formula & symmetry & method & net magnetization [μ_B/atom] \\
\hline
MoReTe$_4$ & P$\bar{6}$m2 & PBEsol & 0.08 \\
MnTlF$_5$ & Pnma & PBE+U & 0.00 \\